First-principles data

* HfMoN2 (P312, No. 149): GGA-PBEsol electrical resistivity at 300 K 60.9 micro-ohm cm
* TaCu2 (I4/mmm): r²SCAN (remark: doubtful) electrical resistivity at 300 K 19.7 micro-ohm cm
* ZrZnGa2 (P4/mmm, No. 123): r²SCAN electrical resistivity at 300 K 7.6 micro-ohm cm
* Ga2NP (R3m, No. 160), +2% uniaxial strain along [1-100], other dimensions held: GGA-PBEsol (remark: doubtful) electrical resistivity at 300 K 52.1 micro-ohm cm
* W2TiCuAl8 (P312, No. 149): GGA-PBEsol electrical resistivity at 300 K 125.9 micro-ohm cm
* Zr4AgCu (Cmmm): GGA-PBEsol electrical resistivity at 300 K 30.4 micro-ohm cm
* MnP-type nickel monosilicide, +1.5% biaxial strain in the (001) plane: GGA-PBEsol electrical resistivity at 300 K 9.1 micro-ohm cm [lab value: NiSi (Pnma): resistivity 20.3 μΩ cm (bulk material, depends strongly on preparation)]
* Hf4InAl (P-6m2), on the lattice of Sc4InAl: r²SCAN electrical resistivity at 300 K 69.2 micro-ohm cm
* Nb3C2 (R3m, No. 160): r²SCAN electrical resistivity at 300 K 31.9 micro-ohm cm
* Sr2PtZn (P4/mmm, No. 123): GGA-PBEsol electrical resistivity at 300 K 20.8 micro-ohm cm
* MgHf2C (R3m, No. 160): GGA-PBEsol electrical resistivity at 300 K 27.4 micro-ohm cm
* PtAl3 (Cmcm, No. 63): r²SCAN electrical resistivity at 300 K 9.9 micro-ohm cm
* BaAgIn2 (R3m): GGA-PBEsol electrical resistivity at 300 K 31.5 micro-ohm cm
* Zr2WGe2Si4 (C222): GGA-PBEsol electrical resistivity at 300 K 18.9 micro-ohm cm
* WVN2 (P-6, No. 174): GGA-PBEsol electrical resistivity at 300 K 12.1 micro-ohm cm
* PtIr (Pmmn, No. 59): GGA-PBEsol electrical resistivity at 300 K 8.7 micro-ohm cm
* Pd2GeSi (Pmc21, No. 26): r²SCAN electrical resistivity at 300 K 14.9 micro-ohm cm
* W3Cu2Al3 (P3m1): r²SCAN electrical resistivity at 300 K 81.6 micro-ohm cm
* Mg4CuAg2 (R-3m, No. 166): r²SCAN electrical resistivity at 300 K 6.7 micro-ohm cm
* PdAlO2 (P63/mmc, No. 194), on the lattice of PdGaO2: r²SCAN electrical resistivity at 300 K 6.5 micro-ohm cm
* LaY4 (I4/m, No. 87): r²SCAN (remark: doubtful) electrical resistivity at 300 K 196.4 micro-ohm cm
* TiVGeSi3 (C2): r²SCAN electrical resistivity at 300 K 15.4 micro-ohm cm
* RhCuAl2 (Fm-3m, No. 225): r²SCAN electrical resistivity at 300 K 10.7 micro-ohm cm
* YZr2Rh3 (P4/mmm): r²SCAN electrical resistivity at 300 K 35.1 micro-ohm cm